At the PBEsol on HSE06 geometries level, a germanium-on-zirconium substitution adjacent to a lanthanum-on-zirconium substitution in baddeleyite (zirconium oxide) (charge 0, spin 1/2, about C1 symmetry, nucleus: Zr with 7 O at 2.06 to 2.21 Å, 2.18 Å from the atom with the most spin) (remark: a lower, rearranged state exists; the isotropic part lacks core polarization) shows a ⁹¹Zr dipolar hyperfine term T (A∥ = a_iso + 2T) of 0.27 MHz.

At the harmonic transition-state theory on r2SCAN+rVV10//rev-vdW-DF2 level, dissociation of Ir(acac)(CO)2* into Ir(CO)2* and acac* on Ir(111) holding 11.2 Al adatoms per nm² (1.61 nm² cell, acac: acetylacetonate) (remark: the same calculation in rev-vdW-DF2 missed its lab check on clean surfaces' barriers; the surface itself rearranges; a bond is so stretched that an adsorbate may be little more than its pieces; the layer rearranges into a higher form than its reference, and a lower one may exist; it may split as it lands; the search may have missed a lower arrangement of the layer; no saddle was found on the path; may be too fast, as any rise to the separated fragments isn't counted) shows a lg(k_fwd/s⁻¹) at 200 °C of 11.9, a lg(k_fwd/s⁻¹) at 300 °C of 12.3 and a lg(k_fwd/s⁻¹) at 400 °C of 12.5.

According to DFT-PBEsol, a lithium-on-carbon substitution in 4H-silicon carbide (P63mc, no. 186) (4H, C k site, +1 charge state, off-center Li, resembling a vacancy–interstitial pair) (remark: from a small supercell, whose images affect the defect strongly; sensitive to a small gap between the defect's levels) has a Li–Si stretching force constant for the 7th nearest Si among the neighbors of Li and of its initial site of 0.0 eV/Å².

According to r2SCAN+rVV10, the etch step (*NH)2(*O)SiF + HF(g) + H2O(g) → (*NH)2SiF2 + *OH + H2O(g) (HF breaking the Si-O back bond, with H2O as the proton's relay; NH in place of two of the site's O neighbours) on single-silanol-terminated (101) surface of α-cristobalite SiO2 with a hydroxyl density of 4.9 nm⁻² (1.63 nm² supercell) (remark: this method missed its lab check on barriers; a lower path may exist) has a ΔE‡ relative to the adsorbed reactants of 1.86 eV, an E(TS) − E(separated reactants) of 0.51 eV and a reverse barrier from the adsorbed products of 1.39 eV.